Computed values

compound; theory; remark; migration barrier of the pair of substitutional P and a vacancy on Ir sites (along [310]) [eV]; migration barrier of the pair of substitutional P and a vacancy on Ir sites (along [-130]) [eV]; migration barrier of the P interstitial or interstitialcy (along [310]) [eV]; migration barrier of the P interstitial or interstitialcy (along [-130]) [eV]
phosphorus diffusion along the (001) Σ5 twist boundary in fcc Ir; GGA-PBEsol; the same calculation in r2SCAN missed its lab check; 1.64; 1.39; 1.74; 1.73